Calculated properties

Calculations on rhombohedral KRb2ScCl6 (R-3, No. 148) with WC (remark: doubtful: it includes the strain energy of another functional's geometry) yield an energy relative to the composition-weighted average of K$_3$ScCl$_6$ and Rb$_3$ScCl$_6$ in their R$\bar{3}$ forms of -7.260 meV per atom.